Calculated properties

formula & system & theory & remark & energy of the conduction valley at K relative to the band edge (undoped host) [eV] & change on doping in the energy of the conduction valley at K relative to the band edge [eV] & depth of the valence valley at K below the valence band edge (undoped host) [eV] & change on doping in the depth of the valence valley at K below the valence band edge [eV] \\
\hline
2H-MoTe2:Sb (P63/mmc, [Sb] = 2.6×10²⁰ cm⁻³, 1% of Te sites) & bulk layered structure, periodically repeated neutral impurities, r2SCAN+rVV10 lattice of the pure host, spin-orbit coupling not included & LAK on r²SCAN+rVV10 geometries & not checked against measurements & 0.171 & 0.000 & 0.025 & 0.010 \\